Simulation summary

Formula & Symmetry & Method & Remark & ΔE_mix vs. R-3m Y2Pt6Si and R-3m Y2Pd6Si [meV atom⁻¹] \\
\hline
Y2Pd3Pt3Si & P1 & SOGGA11 & doubtful: it includes the strain energy of another functional's geometry & -17.16 \\